According to r2SCAN+D3(BJ), trigonal SnLa2Br2 (P-3m1) has a lowest optical phonon at the zone centre (negative if imaginary) of 58.55 cm⁻¹.
At the PET-OMat-S (machine-learned potential) level, orthorhombic PtLuCd2 (Cmcm) shows a lowest optical phonon at the zone centre (negative if imaginary) of 50.67 cm⁻¹.